Calculated properties

- trigonal Al₂BaHf₂O₈ (space group P3̄): LAK CBM effective mass 0.50 mₑ
- monoclinic C₂H₆Hg₂O₆S₂ (space group C2/c), 6 GPa: LDA CBM effective mass 0.70 mₑ
- Ga2Al3PAs4 (space group Imm2): LAK CBM effective mass 0.24 mₑ
- monoclinic C₁₃H₁₀N₄O₅ (space group C2), +1.5% biaxial strain parallel to (010): HISS CBM effective mass 3.52 mₑ
- orthorhombic Cd₂Cs₂KMg₂RbSb₄ (space group Fmm2), -1.2% uniaxial strain parallel to [100]: TASK CBM effective mass 0.23 mₑ
- monoclinic SnTe₄Y₂ (space group Cm), 1.5 GPa: PBEsol CBM effective mass 0.28 mₑ
- ilmenite-type GeMgO₃: AM05 CBM effective mass 0.33 mₑ
- orthorhombic Ga₃N₈Y₅ (space group C222), at the lattice parameters of Sc₅Ga₃N₈: PBEsol CBM effective mass 0.29 mₑ
- triclinic AlPSe₂Te₂ (space group P1): PBEsol CBM effective mass 0.56 mₑ
- rhombohedral In₄P₄SeZn (space group R3m), +2.4% biaxial strain parallel to (0001): PBEsol CBM effective mass 0.04 mₑ
- monoclinic C₄H₄O₂ (space group P2₁): SOGGA11 CBM effective mass 2.47 mₑ
- BaFeSO6 (space group P312): HSE06 CBM effective mass 1.81 mₑ
- PbHf2ZrO7 (space group P21/m): PBEsol CBM effective mass 0.85 mₑ
- cinnabar (HgS) (space group P3221), at 0.5 GPa: optPBE-vdW CBM effective mass 0.73 mₑ; vs experiment: HgS (zinc blende, F-43m) at ambient pressure: electron mass = 0.05 m_e
- triclinic C₈H₅ClN₄ (space group P1̄), 4.5 GPa: PBEsol+D3(BJ) CBM effective mass 1.15 mₑ
- tetragonal Ge₅SSe₃Te (space group I4mm): r2SCAN CBM effective mass 0.21 mₑ
- rhombohedral Br₆MgTi (space group R3̄): vdW-DF3-opt1 CBM effective mass 2.02 mₑ
- Sr2Bi2O7 (space group C2/m), on the lattice of Ba2Bi2O7: PBEsol CBM effective mass 0.44 mₑ
- rhombohedral AgBrO₂Sr₂ (space group R3̄m): SCAN CBM effective mass 0.60 mₑ
- rhombohedral HI₂Sc (space group R3m), shear strain of +3% between the [11̄00] and [0001] directions: optB88-vdW (remark: doubtful) CBM effective mass 1.11 mₑ
- AlB2N3 (space group C2/m), at 1 GPa: vdW-DF CBM effective mass 0.70 mₑ
- monoclinic CoGaLuO₄ (space group Cm), 3 GPa: r2SCAN+rVV10 CBM effective mass 0.40 mₑ
- monoclinic BiS₆ScY₂ (space group C2/m), at the lattice parameters of Y₂LuScS₆: r2SCAN CBM effective mass 0.37 mₑ
- C10H12N2O8S2 (space group P-1), -1% biaxial strain in the (001) plane: rVV10 (remark: doubtful) CBM effective mass 4.28 mₑ